Calculated properties

formula & symmetry & functional & heat of formation [eV per atom] \\
\hline
Ca4YN3 & R-3m & r2SCAN meta-GGA & -1.15 \\
K2ZnSn & Cmcm & HSE06 hybrid DFT & -0.20 \\
BiVTeO6 & P-421m & r2SCAN meta-GGA & -1.65 \\
BiCuO2 & C2/c & r2SCAN+U & -1.01 \\
V3B8 & C2/m & r2SCAN meta-GGA & -0.59 \\
Nb2CuC & P63/mmc & DFT (PBEsol) & -0.24 \\
KCd6ScTe8 & P-3m1 & r2SCAN+rVV10 & -0.73 \\
SrC6 & P63/mmc & r2SCAN meta-GGA & -0.08 \\